CuGaS2 (copper gallium sulfide) (Pmn21, orthorhombic) | LDA | density of states within about 0.4 eV of the Fermi energy 0.042 states/eV per atom
InAlPSb (R3m), Se substituting for P, 1 in 7 | PBEsol | density of states within about 0.4 eV of the Fermi energy 0.161 states/eV per atom
Be2YNbSi2 (P-3m1), neutral Be-on-Si antisite, under +2% of biaxial strain in the (0001) plane (on the ordered crystal's own axes), 24-atom cell | PBE | density of states within about 0.4 eV of the Fermi energy 0.319 states/eV per atom
Au2InSn2Sb (P-4m2, tetragonal) | PBEsol | density of states within about 0.4 eV of the Fermi energy 0.407 states/eV per atom
Li2CdPd (Fm-3m, cubic), substitutional gallium impurity at the palladium site, 1 in 8 | r²SCAN | density of states within about 0.4 eV of the Fermi energy 0.296 states/eV per atom
W3MoSi8 (Cmmm, orthorhombic) | r²SCAN | density of states within about 0.4 eV of the Fermi energy 0.100 states/eV per atom
GeSn7 (P-43m, cubic) | rSCAN | density of states within about 0.4 eV of the Fermi energy 0.073 states/eV per atom
NbWMoSi6 (I4mm) | rSCAN | density of states within about 0.4 eV of the Fermi energy 0.212 states/eV per atom
Ba3Au2 (R-3, rhombohedral) | PBEsol | density of states within about 0.4 eV of the Fermi energy 0.844 states/eV per atom
α-manganese telluride (11-20) (P63/mmc, hexagonal), 4.2 Å film | PBE (remark: not the ground state) | density of states within about 0.4 eV of the Fermi energy 0.744 states/eV per atom | spin polarization near EF 9.11 % | maximum site-projected spin moment 4.077 Bohr magnetons
HfTa4C5 (tetratantalum hafnium pentacarbide) (R-3m, rhombohedral), substitutional nitrogen impurity at the carbon site (site 1 of 3), 5% N | r²SCAN | density of states within about 0.4 eV of the Fermi energy 0.259 states/eV per atom
TiMoS4 (P-6m2, hexagonal) | rev-vdW-DF2 (remark: doubtful) | density of states within about 0.4 eV of the Fermi energy 0.229 states/eV per atom
TiTaAl6 (Cmmm), neutral N interstitial, 32-atom cell | LDA | density of states within about 0.4 eV of the Fermi energy 0.312 states/eV per atom
Ga3AsSb2 (P3m1), N substituting for As, 1 in 4 | PBE | density of states within about 0.4 eV of the Fermi energy 0.137 states/eV per atom
Sn3CGe2 (P3m1, trigonal) | optB88-vdW | density of states within about 0.4 eV of the Fermi energy 0.171 states/eV per atom
NbMoW2S3Se5 (Pm) | LDA | density of states within about 0.4 eV of the Fermi energy 0.246 states/eV per atom | formation energy referenced to the Pm phases of NbW3S3Se5 and NbMo3S3Se5 -1.232 meV per atom
GeSi2C2Sn (P3m1, trigonal), neutral carbon vacancy defect (next to 4 Si), 24-atom cell | r²SCAN | density of states within about 0.4 eV of the Fermi energy 0.168 states/eV per atom
WNbS2Se2 (P-6m2, hexagonal), substitutional arsenic impurity at the selenium site, 25% As | vdW-DF-C09 | density of states within about 0.4 eV of the Fermi energy 0.405 states/eV per atom
Pt2SSe3 (Pm, monoclinic), substitutional antimony impurity at the platinum site (next to 2 S and 4 Se), 12.5% Sb | LDA (remark: doubtful: it relaxed to a cell whose proportions differ from the given one's by over 8%) | density of states within about 0.4 eV of the Fermi energy 0.305 states/eV per atom
MnNbP2 (P-3m1) | PBE | density of states within about 0.4 eV of the Fermi energy 0.615 states/eV per atom | spin polarization near EF -17.19 % | maximum site-projected spin moment 1.989 Bohr magnetons
Pt2Ni6GeSi3 (Pm, monoclinic) | PBEsol | density of states within about 0.4 eV of the Fermi energy 0.384 states/eV per atom
cubic ReO3 (Pm-3m), Nb substituting for Re, 1 in 8 | r²SCAN (remark: doubtful) | density of states within about 0.4 eV of the Fermi energy 0.244 states/eV per atom
NbWS4, neutral S vacancy (next to 2 Nb and 1 W) in a sheet, 36-atom cell | PBEsol | density of states within about 0.4 eV of the Fermi energy 0.458 states/eV per atom
Au3CuSn4 (P-3m1, trigonal) | r²SCAN | density of states within about 0.4 eV of the Fermi energy 0.308 states/eV per atom
PbCdTe2 (R-3m, rhombohedral) | PBEsol | density of states within about 0.4 eV of the Fermi energy 0.168 states/eV per atom
MnCoB4 (Pmm2, orthorhombic), substitutional gallium impurity at the cobalt site, 1 in 4 | r²SCAN | density of states within about 0.4 eV of the Fermi energy 0.345 states/eV per atom
WSiC2 (P3m1, trigonal), substitutional tantalum impurity at the tungsten site (site 1 of 2), 1 in 8 | LAK | density of states within about 0.4 eV of the Fermi energy 0.300 states/eV per atom
MoAs (molybdenum monoarsenide) (P63/mmc, hexagonal), neutral molybdenum vacancy defect (site 2 of 2), 32-atom cell | LDA | density of states within about 0.4 eV of the Fermi energy 0.500 states/eV per atom
Zr3Ti4PdSi8 (Pm, monoclinic), substitutional scandium impurity at the titanium site (site 1 of 4), 12.5% Sc | PBE | density of states within about 0.4 eV of the Fermi energy 0.547 states/eV per atom
orthorhombic platinum silicide (010), 9.1 Å film | PBE | density of states within about 0.4 eV of the Fermi energy 0.384 states/eV per atom
PrYAl4 (F-43m), Ge substituting for Al, 25% Ge | PBEsol | density of states within about 0.4 eV of the Fermi energy 1.779 states/eV per atom | spin polarization near EF 72.88 % | M_tot per cell 2.325 Bohr magnetons | maximum site-projected spin moment 2.096 Bohr magnetons
Hf4Ti4Si5 (Cmmm, orthorhombic), substitutional arsenic impurity at the silicon site (site 2 of 4), 1 in 10 | PBE | density of states within about 0.4 eV of the Fermi energy 0.830 states/eV per atom